DFT results

## Pt3 Se4 Te2 (Cm), nanosheet, N = 2 layers
HSE06+D3(BJ) results
remark: doubtful
electron affinity: 3.97 eV

## Pt5 S2 Se3 Te5 (P3m1), neutral Se-on-Pt antisite (SePt) (site 2 of 5), 60 atoms per supercell
rVV10 results
electronic density of states near the Fermi level (within about 0.4 eV): 0.337 states/eV per atom

## Nb1 Sb1 Ta2 (P4_2/mmc)
r2SCAN results
electronic density of states near the Fermi level (within about 0.4 eV): 0.524 states/eV per atom

## Mg2 Se5 Zn3 (I-4m2)
r2SCAN results
harmonic mean of the directional hole effective masses: 0.398 m_e

## F6 Ta1 Tl1 (R-3), neutral interstitial H (H_i), 32 atoms per supercell
AM05 results
total spin moment per cell: 0.998 μB
largest on-site spin moment: 0.343 μB

## Pt1 Rh7 (Immm)
PBEsol+DMFT results
largest screened d-shell local moment in the paramagnetic phase: 0.141 μB
maximum instantaneous local moment of a d shell: 1.346 μB
quasiparticle mass renormalization: 1.216

## C12 Mg7 Na1 (P-1), large pair separation
r2SCAN results
shortest Na–Na distance: 4.899 Å

## CdSn4Te5 (I4/m)
SOGGA results
remark: doubtful
electronic density of states near the Fermi level (within about 0.4 eV): 0.199 states/eV per atom